PBEsol gives S diffusion along the coincidence interface of Cu(111) with Ru(0001) (matched at 13:12 surface cells, rotated by 16.1°, Ru strained by -2.7% and -2.7%) (remark: the same calculation in r2SCAN missed its lab check; an idealized interface) a migration energy of the S–vacancy pair on Cu sites along [-101] of 1.20 eV, a migration energy of the S–vacancy pair on Cu sites along [1-21] of 1.20 eV, an E_m of the S interstitial/interstitialcy along [-101] of 1.22 eV and an E_m of the S interstitial/interstitialcy along [1-21] of 1.22 eV.